Simulation summary

We ran GGA-PBEsol on Ba2Te2SeS3 [Fmm2] (remark: doubtful: the cell and its end members may not have kept one structure) and found that its alloy formation enthalpy from the P4mm parent compounds BaTeSe₂ and BaTeS₂ is 7.552 meV per atom.